Simulation summary

In$_2$AlAsSb$_2$ (Pm, No. 6) (biaxial ε$_∥$ = +0.5%, (010) plane) was studied in PBE+D3(BJ), where its computed band gap equals 0.00 eV.
Ti$_2$CN (P4/mmm, No. 123) was studied in DFT (PBE), where its computed band gap equals 0.00 eV.